* Ag3AsO3 [R3c]: DFT (PBEsol) harmonic mean of the directional hole effective masses 1.157 m_0
* Hf1 O4 Ti1 [Cmmm, No. 65]: GLLB-SC harmonic mean of the directional hole effective masses 2.415 m_0
* Al2Ga2P3As [Pm], at 1 GPa: GLLB-SC harmonic mean of the directional hole effective masses 0.353 m_0
* K2 Nb1 O6 Ta1 [P4/mmm, No. 123], under 10 GPa: DFT (PBE) (remark: doubtful) harmonic mean of the directional hole effective masses 1.476 m_0
* Br12 Hf1 Pt1 Rb4 [P-3m1, No. 164]: DFT (PBEsol) (remark: doubtful) harmonic mean of the directional hole effective masses 1.443 m_0
* Ge5Si9 [Cm], +3.6% shear strain between [001] and [010]: PW91 harmonic mean of the directional hole effective masses 0.169 m_0
* Al4 As2 P1 Sb1 [Pm, No. 6], under uniaxial strain of +0.8% in the [001] direction: DFT-LDA (remark: doubtful) harmonic mean of the directional hole effective masses 0.364 m_0
* Mg2CdCaSe4 [Cm], +3% biaxial strain in the (001) plane: PBE+D3(BJ) harmonic mean of the directional hole effective masses 0.737 m_0
* Al3 As2 Ga3 Sb4 [Cm, No. 8]: PW91 harmonic mean of the directional hole effective masses 0.131 m_0
* KNaO8I2 [R-3m]: DFT (PBEsol) (remark: doubtful) harmonic mean of the directional hole effective masses 4.074 m_0
* CsBa2AsBr2 [P-6m2]: DFT (PBE) (remark: doubtful) harmonic mean of the directional hole effective masses 1.494 m_0
* Au1 O2 Sb1 [P3m1, No. 156]: DFT (PBE) harmonic mean of the directional hole effective masses 2.258 m_0